First-principles data

When the B interstitial in cubic Ir (space group Fm-3m) (in 1 bar B2H6 + 1 bar H2, provided no compound precipitates) is calculated with r2SCAN+rVV10 on rescaled r2SCAN geometries (remark: the same calculation in r2SCAN missed its lab check on heats of solution; beyond the dilute limit, so only a formal value), the log10 of the boron solubility (atoms per host atom) at 400 °C is -1.4 and the log10 of the boron solubility (atoms per host atom) at 800 °C is 1.1.
We ran r2SCAN on rescaled RPBE geometries on the bound vacancy–boron pair in hexagonal Co (space group P6_3/mmc) (ferromagnetic state, vacancies in thermal equilibrium, B2H6 and H2 partial pressures both 1 bar, provided no compound forms) (remark: not checked against measurements; this functional tends to overestimate metals' moments; beyond the dilute limit, so only a formal value) and found that its log10 of the boron solubility (atoms per host atom) at 400 °C is 0.7 and its log10 of the boron solubility (atoms per host atom) at 800 °C is 3.2.
We ran PBEsol on rescaled r2SCAN geometries on interstitial B in TiC (space group Fm-3m) (under 1 bar each of B2H6 and H2, if no compound forms) (remark: not checked against measurements) and found that its log10 of the boron solubility (atoms per host atom) at 100 °C is -16.5, its log10 of the boron solubility (atoms per host atom) at 400 °C is -6.9 and its log10 of the boron solubility (atoms per host atom) at 800 °C is -2.4.
When the B interstitial in cubic Al3Sc (space group Pm-3m) (in 1 bar B2H6 + 1 bar H2, provided no compound precipitates) is calculated with r2SCAN+rVV10 on rescaled r2SCAN geometries (remark: not checked against measurements; beyond the dilute limit, so only a formal value), the log10 of the boron solubility (atoms per host atom) at 800 °C is -1.6.
We ran PBEsol on rescaled r2SCAN geometries on interstitial B in RuAl (space group Pm-3m) (under 1 bar each of B2H6 and H2, if no compound forms) (remark: not checked against measurements) and found that its log10 of the boron solubility (atoms per host atom) at 100 °C is -5.6.
When the B interstitial in cubic NiAl (space group Pm-3m) (in 1 bar B2H6 + 1 bar H2, provided no compound precipitates) is calculated with PBEsol on rescaled r2SCAN geometries (remark: not checked against measurements), the log10 of the boron solubility (atoms per host atom) at 100 °C is -30.8, the log10 of the boron solubility (atoms per host atom) at 400 °C is -14.8 and the log10 of the boron solubility (atoms per host atom) at 800 °C is -7.2.
We ran r2SCAN meta-GGA on the B interstitial in cubic TiN (space group Fm-3m) (in 1 bar B2H6 + 1 bar H2, provided no compound precipitates) (remark: not checked against measurements) and found that its log10 of the boron solubility (atoms per host atom) at 100 °C is -66.0, its log10 of the boron solubility (atoms per host atom) at 400 °C is -34.1 and its log10 of the boron solubility (atoms per host atom) at 800 °C is -19.2.
We ran PBEsol on rescaled r2SCAN geometries on the B interstitial in tetragonal CuAl2 (space group I4/mcm) (in 1 bar B2H6 + 1 bar H2, provided no compound precipitates) (remark: not checked against measurements) and found that its log10 of the boron solubility (atoms per host atom) at 100 °C is -8.1 and its log10 of the boron solubility (atoms per host atom) at 400 °C is -2.1.